LaTiGa$_{4}$ [P6/mmm, hexagonal]
functional: PBE
mean density of states in a window of roughly ±0.2 eV centred on E$_{F}$: 0.590 states/eV per atom